Calculated properties

r2SCAN meta-GGA predicts that Sn substituting for P in CsNaCuP (space group P21/m) (1 in 8) has an a-axis length of 6.614 Å, a lattice parameter b of 5.342 Å, a c of 6.745 Å, an average distance from the dopant site to its 2 nearest neighbors of 2.515 Å and a change in cell volume per atom of 3.285 %.
PET-OMat-S (machine-learned potential) gives a neutral W vacancy (next to 3 Mo, 2 Nb and 3 W) in trigonal NbW4Mo intermetallic (space group P3m1) (36-atom cell, from the pure elements) a formation energy of 3.33 eV.
PET-MAD-S 1.6 (machine-learned potential) predicts that neutral antisite Ga on the La sublattice in tetragonal LaPtGaN (lanthanum platinum gallium nitride) (space group P4/nmm) (32-atom cell, from the pure elements) has a formation energy of 4.29 eV.
r2SCAN+rVV10 gives Si on the O site (next to 1 Sn) in K2NiF4-type Ba2SnO4 (1 in 20) a calculated widest band gap in the vicinity of the Fermi level of 1.225 eV and a calculated energy gap between occupied and unoccupied states of 1.225 eV.
GGA-PBEsol predicts that rhombohedral BeHgZn2S4 (beryllium mercury zinc sulfide) (space group R3m) has an E_form of -0.65 eV atom⁻¹.
SevenNet-l3i5 (machine-learned potential) predicts that orthorhombic Zr2TiGaC (zirconium titanium gallium carbide) (space group Cmcm) has an E_form of -0.69 eV atom⁻¹.
HSE06 hybrid DFT predicts that a neutral Sr vacancy in tetragonal SrZr2Pt2 intermetallic (space group I4/mmm) (25-atom cell, from the pure elements) (remark: doubtful: it includes the strain energy of another functional's geometry) has a formation energy of 2.61 eV.
r2SCAN+SOC predicts that the (010) surface of orthorhombic TiTaAl4 intermetallic (space group Cmcm) (18.2 Å film) has a DOS within ~0.2 eV of E_F of 0.434 states/eV per atom.
HSE06 hybrid DFT gives monoclinic Ti2V2C3 (titanium vanadium carbide) (space group C2/m) (remark: doubtful: it includes the strain energy of another functional's geometry) an E_form of -0.88 eV atom⁻¹.
r2SCAN+D4 gives a neutral O interstitial in MgZn2S3 (space group Cmc21) (48-atom cell, from the pure elements) a formation energy of -0.70 eV.
r2SCAN+SOC predicts that triclinic Rh15Ir2Pt19 intermetallic (space group P-1) (far pair) (remark: doubtful: it includes the strain energy of another functional's geometry) has a pair interaction energy (negative = attractive) of -0.002 eV.
r2SCAN meta-GGA gives Zr on the La site in cubic LaScAl4 intermetallic (space group F-43m) (12.5% Zr) an a-axis length of 7.831 Å, an average distance from the dopant site to its 16 nearest neighbors of 3.191 Å and a change in cell volume per atom of -1.676 %.
HISS predicts that Dy on the Y site in cubic YB6 (yttrium boride) (space group Pm-3m) (1 in 8) has a DOS within ~0.4 eV of E_F of 0.107 states/eV per atom, a spin polarization around the Fermi energy of -4.91 %, a total spin magnetic moment of the cell of 4.08 Bohr magnetons and a largest single-site spin moment (m_max) of 4.094 Bohr magnetons.
PBEsol+U+SOC predicts that N on the O site (site 1 of 3) in monoclinic SmMoO4Cl (space group C2/m) (12.5% N) has a total spin magnetic moment of the cell of 10.91 Bohr magnetons, a largest single-site spin moment (m_max) of 4.868 Bohr magnetons and a largest absolute orbital contribution to an atom's magnetic moment of 2.569 Bohr magnetons.
PBEsol+DMFT predicts that triclinic RuCoNi3Ag3 intermetallic (space group P1) has a calculated band-gap energy of 0.00 eV.
r2SCAN meta-GGA predicts that trigonal In2GaPAs2 (space group P3m1) has an a-axis length of 4.167 Å and a c of 20.48 Å.
r2SCAN meta-GGA predicts that orthorhombic ZnVAlO4 (zinc vanadium aluminum oxide) (space group Imma) has an a-axis length of 5.722 Å, a lattice parameter b of 5.822 Å and a c of 8.433 Å.
r2SCAN+SOC predicts that the (010) surface of CdZn3S4 (space group Cm) (3.9 Å film) (remark: doubtful: it includes the strain energy of another functional's geometry) has a specific surface energy of 0.37 J/m².
GGA-PBEsol gives the (100) surface of orthorhombic CsGaH4 (cesium gallium hydride) (space group Pnma) (9.9 Å film) an ionization potential (IP) of 6.04 eV.
WC gives trigonal MgPbSnSe3 (magnesium lead tin selenide) (space group P3m1) (remark: doubtful: the gap is so narrow that the bands may be crossed or inverted) a calculated smallest valence-to-conduction band gap at the same k-point of 0.154 eV.
vdW-DF3-opt2 gives a freestanding sheet of orthorhombic TaMoS4 (tantalum molybdenum sulfide) (space group Pmma) (2 layers) a DOS within ~0.2 eV of E_F of 0.474 states/eV per atom.
r2SCAN meta-GGA predicts that the (010) surface of monoclinic SrLaO4 (strontium lanthanum oxide) (space group Cm) (8.1 Å film) has a specific surface energy of 0.80 J/m².
PET-OMat-S (machine-learned potential) gives rhombohedral Rh3InGaS2 (rhodium indium gallium sulfide) (space group R-3m) a volume of 17.2 Å³ per atom.
r2SCAN+D4 gives Se on the O site in kusachiite (Bi2CuO4) (1 in 16) (remark: not the ground state; doubtful: it includes the strain energy of another functional's geometry) an energy of substitution of 3.08 eV.